r2SCAN ΔSCF on r2SCAN+rVV10 geometries run on bare Cu(100) surface, surface Cu atom (bonded to 8 Cu, and to N of the adsorbate; 0.1 Å above the adsorbate-free surface's top heavy atom; one of 3 alike) beside intact adsorbed N2O, coverage 0.99 per nm² (remark: at best metastable, as a reacted form is lower) finished: Cu 2p3/2 BE (vs. EF, one-point calibration to experiment) = 932.44 eV, Cu 2p3/2 relative binding energy (substrate line set to zero) = -0.37 eV, initial-state component of the Cu 2p3/2 binding energy shift with respect to the substrate line = -0.34 eV, final-state contribution to the Cu 2p3/2 core-level shift relative to the substrate peak = -0.03 eV